Simulation summary

| Compound | Space group | System | Functional | Remark | Result | measured |
|---|---|---|---|---|---|---|
| hexagonal CaGa2Pt3 | #191 | - | r2SCAN+SOC | - | theoretical energy band gap 0.0 eV | - |
| tetragonal Hf4MgN5 | #87 | - | r²SCAN | - | lattice parameter a 7.092 Å; c-axis length 4.470 Å; density ρ 11.94 g/cc; average nearest-neighbor distance 2.223 Å; avg. distance from Hf to its 6 NNs 2.244 Å | - |
| cubic HfIr2Mg | #225 | - | r²SCAN | - | near-Fermi-level density of states (DOS, window half-width ≈ 0.2 eV) 0.065 states/eV per atom | - |
| CsAgPbF6 | P312 | Ga substituting for Pb, 25% Ga | r²SCAN | doubtful: two programs disagree under PBEsol | net spin magnetic moment per cell 1 μ_B | - |
| (100) tetragonal AlGe2Pt7 surface | #139 | t_film = 4.0 Å | GGA-PBEsol | - | γ_surf 1.9 J m-2 | - |
| trigonal Cl6CsLiTe | #149 | - | GGA-PBEsol | - | electron effective mass m* 1.74 m0 | - |
| RaSr2NiO5 | Immm | - | GGA-PBEsol | - | near-Fermi-level density of states (DOS, window half-width ≈ 0.4 eV) 0.835 states/eV per atom; spin polarization near E_F -7.73 %; largest local spin magnetic moment μ_spin 0.105 μ_B | - |
| monoclinic Au5PtZn2 | #6 | near configuration | r²SCAN | - | near-Fermi-level density of states (DOS, window half-width ≈ 0.4 eV) 0.319 states/eV per atom | - |
| hexagonal Ga4Pt6Sr | #187 | neutral Ga vacancy defect (VGa) (9-fold site), periodic cell with 33 atoms | r²SCAN | - | near-Fermi-level density of states (DOS, window half-width ≈ 0.4 eV) 0.281 states/eV per atom | - |
| (100) tetragonal lithium zinc phosphate surface | #82 | t_film = 11.8 Å | r²SCAN | - | electron affinity 3.5 eV | - |
| trigonal Ba3Bi2Na3Sb | #157 | - | B1WC | - | theoretical largest gap near E_F 1.319 eV; theoretical energy gap between occupied and unoccupied states 1.319 eV | - |
| rhombohedral As2TiZr | #160 | - | GAM | - | near-Fermi-level density of states (DOS, window half-width ≈ 0.4 eV) 0.390 states/eV per atom | - |
| (100) tetragonal Ge2IrTi2 surface | #128 | t_film = 12.8 Å | HSE | - | theoretical energy band gap 0.0 eV | - |
| (100) monoclinic CdPb2SeTe2 surface | #12 | t_film = 13.0 Å | HSE | - | average nearest-neighbor distance 2.880 Å; slab thickness d between the centres of the outermost atoms 12.46 Å; minimum distance between any two atoms 2.652 Å | - |
| (100) tetragonal Ba2I2MgS2 surface | #139 | t_film = 12.4 Å | HSE | - | electron affinity 2.0 eV | - |
| rhombohedral Ni2PtSn4 | #166 | neutral Pt-on-Sn antisite (PtSn) (10-fold site), periodic cell with 28 atoms | HISS | - | near-Fermi-level density of states (DOS, window half-width ≈ 0.4 eV) 0.300 states/eV per atom | - |
| (100) orthorhombic GaIn2SeTe2 surface | #44 | t_film = 8.4 Å | MS-PBEl | doubtful: it includes the strain energy of another functional's geometry | γ_surf 0.2 J m-2 | - |
| rhombohedral Br4H4O3SZr4 | #160 | - | rev-vdW-DF2 | - | hole conductivity effective mass (directional harmonic mean) 2.016 m0; mixing enthalpy with respect to R3m ZrSHBr and R3m ZrOHBr 11.84 meV/atom | - |
| monoclinic BaFSbSe2 | #14 | two-dimensional (2D) nanosheet, 2-layer-thick film | r2SCAN+rVV10 | - | electron affinity 4.4 eV | - |
| tetragonal Al4Co3Rh | #123 | Ni atom occupying a Rh lattice site (NiRh), 1 out of 4 | SevenNet-0 (machine-learned potential) | - | substitutional energy 0.9 eV | - |
| rhombohedral Hf4O | #148 | neutral N in an interstitial position (N(i)), periodic cell with 30 atoms | HSE | - | theoretical energy gap between occupied and unoccupied states 0.000 eV | - |
| monoclinic Ca2MoO6Sc | #12 | - | optB88-vdW+U | - | near-Fermi-level density of states (DOS, window half-width ≈ 0.4 eV) 0.011 states/eV per atom; largest local spin magnetic moment μ_spin 0.854 μ_B | - |
| CoCuNiTi | - | (110) slab, ~8 Å thick | GGA-PBEsol | - | near-Fermi-level density of states (DOS, window half-width ≈ 0.2 eV) 0.819 states/eV per atom; spin polarization near E_F -25.04 %; largest local spin magnetic moment μ_spin 0.510 μ_B | - |
| CaSc4Zn5 | P4/mmm | - | HISS | - | theoretical energy band gap 0.0 eV | - |
| (010) monoclinic O6SnTa2 surface | #12 | t_film = 7.7 Å | HSE | - | theoretical energy band gap 3.7 eV | - |
| cubic Mo3Ni | #223 | Pd atom occupying a Ni lattice site (PdNi), 1 out of 8 | r2SCAN+rVV10 | - | substitutional energy 0.2 eV | - |
| (100) orthorhombic BaCu2Si surface | #59 | t_film = 4.2 Å | GAM | - | near-Fermi-level density of states (DOS, window half-width ≈ 0.2 eV) 0.626 states/eV per atom | - |
| α-cristobalite silicon dioxide | #92 | Se atom occupying a Si lattice site (SeSi), 1 out of 8 | HSE | - | theoretical largest gap near E_F 5.393 eV; theoretical energy gap between occupied and unoccupied states 5.393 eV | undoped SiO2 (phase not stated): band gap 9.0 eV (300 K) |
| GaAlSb2 | C222 | neutral Ga interstitial, 24-atom cell, from the pure elements | r²SCAN | - | formation energy E_f 2.1 eV | - |
| tetragonal InTeZr | #129 | I atom occupying a Te lattice site (ITe), 1 out of 8 | r²SCAN | - | near-Fermi-level density of states (DOS, window half-width ≈ 0.4 eV) 0.468 states/eV per atom | - |
| tetragonal BPd6Y2 | #123 | neutral Pd vacancy defect (VPd) (14-fold site), periodic cell with 36 atoms | r²SCAN | - | near-Fermi-level density of states (DOS, window half-width ≈ 0.4 eV) 0.273 states/eV per atom | - |
| Y4Ag3Zn | P4/mmm | - | r2SCAN+SOC | - | near-Fermi-level density of states (DOS, window half-width ≈ 0.4 eV) 0.717 states/eV per atom | - |